First-principles data

SrAl2GeO6 (C2/c), Sr vacancy, in the growth that favours it most
functional: r2SCAN with HSE06 band edges
remark: further charges may be stable
formation energy with Fermi level at valence band top (charge -1): 5.50 eV
formation energy with Fermi level at valence band top (charge -2): 7.67 eV

Ba$_3$Ga$_4$Si$_2$ (C2/m), (20-1) surface, Ba-terminated, with Ga beneath
functional: r2SCAN
work function: 2.27 eV